* Cu2ZrTeSeS [C2/m]: HSE06+SOC Seebeck coefficient α (undoped, direction of maximum σ, T = 600 K) 328 uV/K, Seebeck coefficient α (undoped, direction of maximum σ, T = 900 K) 231 uV/K, Seebeck coefficient α without doping (second most conductive axis, T = 600 K) 518 uV/K, Seebeck coefficient α without doping (second most conductive axis, T = 900 K) 397 uV/K, zero-doping Seebeck coefficient at 600 K in the third most conductive principal direction -514 uV/K, zero-doping Seebeck coefficient at 900 K in the third most conductive principal direction -388 uV/K
* holmium orthoniobate [C2/c], holes in the valence band: hybrid DFT (HSE06) Seebeck coefficient (1e+18 cm⁻³ doping, 600 K) 733 uV/K, Seebeck coefficient (1e+19 cm⁻³ doping, 600 K) 535 uV/K, Seebeck coefficient (1e+20 cm⁻³ doping, 600 K) 340 uV/K, Seebeck coefficient (1e+21 cm⁻³ doping, 600 K) 170 uV/K
* Sr$_{4}$Ru$_{4}$O$_{11}$ [P1], at 300 K: DFT (r2SCAN) a-axis κ$_{ph}$ within one 100 nm crystallite 1.6 W/mK, b-axis κ$_{ph}$ within one 100 nm crystallite 1.7 W/mK, phonon thermal conductivity in the c direction inside one 100 nm grain 1.6 W/mK
* Sr$_{2}$Al$_{2}$GeO$_{7}$ [P2$_{1}$]: DFT (r2SCAN) highest polar longitudinal optical phonon frequency 903 cm-1
* Na$_{2}$MnCl$_{4}$ [Pbam]: r2SCAN+U Cl a-axis RMS displacement at 298 K 0.134 angstrom, r.m.s. amplitude of vibration of chlorine parallel to the b axis at 298 K 0.137 angstrom, 298 K rms displacement ⟨u_c²⟩^(1/2) of chlorine atoms 0.131 angstrom
* dmitryivanovite (calcium monoaluminate), holes in the valence band: HSE06+SOC (remark: The holes are so heavy that they may hop rather than move in bands, which the calculation assumes) Seebeck coefficient (1e+18 cm⁻³ doping, 300 K) 775 uV/K, Seebeck coefficient (1e+19 cm⁻³ doping, 300 K) 576 uV/K, Seebeck coefficient (1e+20 cm⁻³ doping, 300 K) 377 uV/K, Seebeck coefficient (1e+21 cm⁻³ doping, 300 K) 172 uV/K
* Ba3Ge6O9N4 [P3]: DFT (r2SCAN) ΔH$_{f}$ -1.76 eV/atom
* AgHg$_{2}$BSe$_{4}$ [I$\bar{4}$]: r2SCAN+rVV10 (remark: may be too low, without LO-TO splitting) highest lattice vibrational frequency 561 cm-1